We ran r²SCAN+U+rVV10 on CaNiF6 in R-3 and found that its density is 3.59 g/cm³ and its energy above competing phases is -66 meV/atom.
When Zr2CoNi in Amm2 is calculated with r2SCAN meta-GGA, the density is 7.60 g/cm³, the energy above competing phases is 47 meV/atom, the cohesive energy is 5.53 eV/atom and the states at Fermi level is 0.80 per eV per atom.
We ran GGA-PBEsol on tetragonal Sr4CdTl3 in I4/mmm, No. 139 and found that its density is 6.94 g/cm³, its energy above competing phases is -1 meV/atom and its states at Fermi level is 0.60 per eV per atom.
We ran r2SCAN meta-GGA on SrGa2 in P6/mmm and found that its density is 4.90 g/cm³, its energy above competing phases is -55 meV/atom, its cohesive energy is 3.09 eV/atom and its states at Fermi level is 0.38 per eV per atom.
We ran r²SCAN+U on monoclinic SrLaMnSbO6 in Pc, No. 7 and found that its density is 6.25 g/cm³ and its energy above competing phases is -23 meV/atom.
We ran r²SCAN+rVV10 on monoclinic Si(SO4)2 in C2/c, No. 15 and found that its density is 2.66 g/cm³, its energy above competing phases is 68 meV/atom and its cohesive energy is 4.72 eV/atom.
When monoclinic Sc3Se2S2 in C2/m, No. 12 is calculated with r2SCAN meta-GGA, the density is 3.98 g/cm³, the energy above competing phases is 3 meV/atom, the cohesive energy is 5.39 eV/atom and the states at Fermi level is 0.29 per eV per atom.
We ran r²SCAN+rVV10 on La2GeCl2 in R-3m and found that its density is 4.57 g/cm³, its energy above competing phases is 18 meV/atom and its cohesive energy is 5.03 eV/atom.
When MgGa2SnN4 in I-42m is calculated with r2SCAN meta-GGA, the density is 5.59 g/cm³, the energy above competing phases is 44 meV/atom and the cohesive energy is 4.26 eV/atom.
When tetragonal ScPd5Sb in P4/mmm, No. 123 is calculated with r2SCAN meta-GGA, the density is 9.67 g/cm³, the energy above competing phases is -17 meV/atom, the cohesive energy is 4.58 eV/atom and the states at Fermi level is 0.21 per eV per atom.
We ran r²SCAN+rVV10 on monoclinic In3TeSe3 in C2/m, No. 12 and found that its density is 6.01 g/cm³, its energy above competing phases is 31 meV/atom and its cohesive energy is 3.23 eV/atom.
When rhombohedral Sc2GeTe4 in R-3m, No. 166 is calculated with r2SCAN meta-GGA, the density is 5.31 g/cm³, the energy above competing phases is 79 meV/atom and the cohesive energy is 3.97 eV/atom.
When orthorhombic Li5BiS4 in Immm, No. 71 is calculated with r²SCAN+D4, the density is 3.27 g/cm³ and the energy above competing phases is 59 meV/atom.
When B2 Mg0.5Hg0.5 is calculated with r2SCAN meta-GGA, the density is 9.14 g/cm³, the energy above competing phases is -29 meV/atom, the cohesive energy is 1.31 eV/atom and the states at Fermi level is 0.31 per eV per atom.
We ran r2SCAN meta-GGA on orthorhombic Pt5Cu2Sn in Pbam, No. 55 and found that its density is 16.90 g/cm³, its energy above competing phases is 31 meV/atom, its cohesive energy is 5.17 eV/atom and its states at Fermi level is 0.62 per eV per atom.
We ran r2SCAN meta-GGA on monoclinic Zr4N in P2/m, No. 10 and found that its density is 6.50 g/cm³, its energy above competing phases is 27 meV/atom, its cohesive energy is 6.31 eV/atom and its states at Fermi level is 0.62 per eV per atom.
We ran r2SCAN meta-GGA on ZrNb3N4 in Pm-3m and found that its density is 8.00 g/cm³, its energy above competing phases is 185 meV/atom, its cohesive energy is 6.82 eV/atom and its states at Fermi level is 0.45 per eV per atom.
We ran r²SCAN+rVV10 on hexagonal InGaS3 in P61, No. 169 and found that its density is 4.00 g/cm³, its energy above competing phases is 6 meV/atom and its cohesive energy is 3.78 eV/atom.
When monoclinic YCu2Te3 in C2/m, No. 12 is calculated with r2SCAN meta-GGA, the density is 6.01 g/cm³, the energy above competing phases is 54 meV/atom, the cohesive energy is 3.82 eV/atom and the states at Fermi level is 0.45 per eV per atom.
When cubic BaMn4Cl12 in Im-3, No. 204 is calculated with r²SCAN+U+rVV10, the density is 3.18 g/cm³, the energy above competing phases is 36 meV/atom and the states at Fermi level is 0.24 per eV per atom.
When SrRh3As2 in Imma is calculated with r2SCAN meta-GGA, the density is 8.50 g/cm³, the energy above competing phases is 51 meV/atom, the cohesive energy is 4.69 eV/atom and the states at Fermi level is 0.56 per eV per atom.
When cubic IrCu3 in Pm-3m, No. 221 is calculated with r2SCAN meta-GGA, the density is 13.02 g/cm³, the energy above competing phases is 105 meV/atom, the cohesive energy is 4.59 eV/atom and the states at Fermi level is 0.65 per eV per atom.
We ran r2SCAN meta-GGA on YPt7Sb2 in I4/mmm and found that its density is 15.24 g/cm³, its energy above competing phases is 12 meV/atom, its cohesive energy is 5.53 eV/atom and its states at Fermi level is 0.27 per eV per atom.
We ran r2SCAN meta-GGA on Cr3B4 in Immm (no spin) and found that its density is 6.02 g/cm³, its cohesive energy is 5.39 eV/atom and its states at Fermi level is 0.581 per eV per atom. In experiments on Cr3B4 (Immm), the density is 5.76 g/cm³ (theoretical density).
When tetragonal Ti8N5 in P-4m2, No. 115 is calculated with r2SCAN meta-GGA, the density is 5.02 g/cm³, the energy above competing phases is 44 meV/atom, the cohesive energy is 6.31 eV/atom and the states at Fermi level is 0.49 per eV per atom.
When rhombohedral Be2(BO3)F in R-3c, No. 167 is calculated with r2SCAN meta-GGA, the density is 2.24 g/cm³, the energy above competing phases is -54 meV/atom and the cohesive energy is 6.32 eV/atom.
When orthorhombic RuP4 in C2221, No. 20 is calculated with r2SCAN meta-GGA, the density is 4.81 g/cm³, the energy above competing phases is 37 meV/atom and the cohesive energy is 4.46 eV/atom. Measurements on RuP4 (r (CdP4 type), P21/c) find a density of 4.86 g/cm³ (298 K, X-ray density).
When rhombohedral ordered GeTe0.5Se0.5 in R3m, No. 160 is calculated with r²SCAN+rVV10, the density is 5.84 g/cm³, the energy above competing phases is 53 meV/atom and the cohesive energy is 3.43 eV/atom.
We ran r²SCAN+rVV10 on tetragonal Cs3PdF5 in P4/mbm, No. 127 and found that its density is 5.01 g/cm³, its energy above competing phases is -13 meV/atom and its cohesive energy is 3.78 eV/atom.
When orthorhombic LaY2Mg2 in Cmcm, No. 63 is calculated with r2SCAN meta-GGA, the density is 4.01 g/cm³, the energy above competing phases is 27 meV/atom, the cohesive energy is 3.20 eV/atom and the states at Fermi level is 1.07 per eV per atom.
We ran r²SCAN+rVV10 on orthorhombic Hg2ZnSe2S in Cmc21, No. 36 and found that its density is 7.16 g/cm³, its energy above competing phases is 57 meV/atom and its cohesive energy is 2.38 eV/atom.
When rhombohedral In7Te10 in R32, No. 155 is calculated with r²SCAN+rVV10, the density is 5.59 g/cm³, the energy above competing phases is -2 meV/atom and the cohesive energy is 2.99 eV/atom.